{"compound": "diamond cubic Si", "space_group": "Fd-3m", "system": "B on Si's site next to In on Si's site, charge -1, spin 1/2, about C3v symmetry, nucleus: Si with 4 Si at 2.36 Å, 5.69 Å from the atom with the most spin, mean of 3 alike", "method": "PBEsol on HSE06 geometries", "spin-up minus spin-down electron count in the atom's Voronoi cell [electrons]": 0.012}